{"formula": "BiS6Sb3", "sg": "P2_1/m, no. 11", "xc": "HSE06 with spin-orbit coupling", "n-side electron DOS mass [mₑ]": 0.68, "computed Eg^dir − Eg [eV]": 0.09}
{"formula": "Co2CuO8P2", "sg": "P2_1/c, no. 14", "case": "temperature: 300", "xc": "Boltzmann equation in PET-OMat, on a structure that the potential relaxed and DFT didn't", "MLIP-BTE average phonon linewidth normalized by frequency at 300 K [%]": 3.64, "κC/(κP + κC) at 300 K (phonon BTE, ML potential) [%]": 18.04, "fraction of the scattering of heat-carrying phonons arising from four-phonon (4ph) processes at 300 K in a Boltzmann transport calculation with a machine learning interatomic potential (MLIP) [%]": 17.8, "κ-weighted median phonon MFP (MLIP, BTE, 300 K) [nm]": 12.8}
{"formula": "Ga4O9Sr3", "sg": "P-1, no. 2", "xc": "derived from HSE06, and from the Bethe-Salpeter equation (on r²SCAN's bands, from G0W0's gap), with any spin-orbit correction", "spin-orbit-corrected transition energy of the lowest dipole-allowed exciton [eV]": 5.05}
{"formula": "KPSe5Ti", "sg": "C2/m, no. 12", "xc": "r²SCAN+rVV10", "max. principal κL (300 K, BTE, r2SCAN) [W/m·K]": 0.93}